First-principles data

ordered W1.5Mo0.5Cr [#123], (101) face, 5.8 Å film; r²SCAN+rVV10; work function: 4.31 eV
BiLi2SbTe4 [#10], neutral fluorine interstitial defect, 32-atom cell; DFT-HSE06; computed largest eigenvalue gap in the neighborhood of the Fermi level: 1.297 eV; computed HOMO-LUMO gap: 0.000 eV
MgO8Ta2Zr [#3]; DFT (LDA); computed largest eigenvalue gap in the neighborhood of the Fermi level: 3.800 eV; computed HOMO-LUMO gap: 3.800 eV
L12 CoPt3, bismuth-for-platinum substitution, 1 in 24; MACE-MPA-0 (machine-learned potential); substitution energy: 0.91 eV